First-principles data

Task: estimate the LAK on r2SCAN geometries result for a Zn atom (bonded to 4 O; 2.43 Å from the defect) at interstitial H (charge +1; as a hydroxyl; nearest metals Zn at 2.4 Å, Ga at 2.5 Å, Ga at 2.5 Å, In at 2.6 Å and In at 3.0 Å) in amorphous InGaZnO4 with a low mass density of 5.53 g cm⁻³ (remark: such values missed their lab check; a learned potential made the glass).
Answer: C_Q (e²qQ/h) of ⁶⁷Zn -26.3 MHz